MACE-MPA-0+D3(BJ) (machine-learned potential) gives ordered Al0.75In0.25As [#215] (-0.5% uniaxial strain along [110]) a strain-induced change in total energy of 0.157 meV/atom and a uniaxial stress σ (positive in tension) of -0.421 GPa.
PBE predicts that LiAg3Cl2Br2 [#99] (+2% uniaxial strain along [100]) has a strain-induced change in total energy of 0.666 meV/atom and a uniaxial stress σ (positive in tension) of 0.490 GPa.
PET-OMat-S (machine-learned potential) predicts that GeSi11 [#115] (+1.2% biaxial strain in the (001) plane) has a strain-induced change in total energy of 2.951 meV/atom and a direction-averaged in-plane stress σip (positive for tension) of 1.899 GPa.
PBEsol gives ordered Sn0.5Si0.5O2 [#65] (-1% biaxial strain in the (010) plane) a strain-induced change in total energy of 4.978 meV/atom and a direction-averaged in-plane stress σip (positive for tension) of -7.637 GPa.